Calculated properties

At the r²SCAN molecular dynamics level, one impact of a neutral 5 eV H atom on rearranged form of amorphous SiO2 with F (incident along the normal, on a line that passes 0.56 Å from F 1.4 Å below the top and 0.92 Å from Si 2.3 Å below the top, slab at 0 K) (remark: not checked against measurements; one trajectory, not a mean; a learned potential made the glass) shows a KE of reflected H of 3.57 eV, a fraction of incident energy retained by the reflected H of 71.4 %, an angle between the outgoing direction of the reflected H and the surface normal of 46 deg and a scattering angle θ of reflected hydrogen (from the direction of incidence) of 134 deg. According to r²SCAN molecular dynamics, one impact of a neutral 25 eV H atom on two-dimensional MoS$_2$ monolayer (incident along the normal, aimed at a point 0.1 Å from the highest Mo atom, on a line that passes 1.77 Å from S at the top and 1.80 Å from S at the top, slab at 0 K) (remark: not checked against measurements; one trajectory, not a mean) has a KE of reflected H of 23.96 eV, a fraction of incident energy retained by the reflected H of 95.8 %, an angle between the outgoing direction of the reflected H and the surface normal of 17 deg and a scattering angle θ of reflected hydrogen (from the direction of incidence) of 163 deg.